Computed values

PET-OMAD-S (machine-learned potential) predicts that SrPdSi<sub>3</sub> in I4mm, tetragonal has a minimum optical phonon frequency ω<sub>min</sub> at the Γ point (imaginary modes negative) of 122.6 cm⁻¹.
PBEsol predicts that In<sub>3</sub>PSb<sub>2</sub> in P-3m1, trigonal has a minimum optical phonon frequency ω<sub>min</sub> at the Γ point (imaginary modes negative) of 55.87 cm⁻¹.
PBEsol predicts that Mn<sub>2</sub>CrGeN in I4/mcm, tetragonal (remark: doubtful) has a minimum optical phonon frequency ω<sub>min</sub> at the Γ point (imaginary modes negative) of 155.2 cm⁻¹.
PET-OMat-S (machine-learned potential) gives W<sub>2</sub>MoCo<sub>3</sub> in Pmm2, orthorhombic a minimum optical phonon frequency ω<sub>min</sub> at the Γ point (imaginary modes negative) of 60.25 cm⁻¹.
MACE-MPA-0 (machine-learned potential) gives NbRuCo in P63/mmc a minimum optical phonon frequency ω<sub>min</sub> at the Γ point (imaginary modes negative) of 127.7 cm⁻¹.
MACE-MPA-0 (machine-learned potential) gives SrMg<sub>2</sub>Y in P4/mmm, tetragonal a minimum optical phonon frequency ω<sub>min</sub> at the Γ point (imaginary modes negative) of 76.26 cm⁻¹.
PBEsol predicts that Ru<sub>5</sub>Pt<sub>2</sub> in Immm, orthorhombic has a minimum optical phonon frequency ω<sub>min</sub> at the Γ point (imaginary modes negative) of 92.99 cm⁻¹.
PBEsol predicts that ScRhAu<sub>2</sub> in I-4m2, tetragonal has a minimum optical phonon frequency ω<sub>min</sub> at the Γ point (imaginary modes negative) of 108.9 cm⁻¹.
PET-OMat-S (machine-learned potential) gives KBaHgSb in F-43m, cubic a minimum optical phonon frequency ω<sub>min</sub> at the Γ point (imaginary modes negative) of 41.23 cm⁻¹.
WC gives SrZnSn<sub>2</sub> in P2<sub>1</sub>/m, monoclinic a minimum optical phonon frequency ω<sub>min</sub> at the Γ point (imaginary modes negative) of 52.24 cm⁻¹.
EAM (force field) predicts that Ti<sub>3</sub>TaW<sub>4</sub> in Cmm2, orthorhombic has a minimum optical phonon frequency ω<sub>min</sub> at the Γ point (imaginary modes negative) of 27.03 cm⁻¹.
MEAM (force field) gives Fe<sub>3</sub>Co<sub>2</sub>Ni in P4mm, tetragonal a minimum optical phonon frequency ω<sub>min</sub> at the Γ point (imaginary modes negative) of 85.53 cm⁻¹.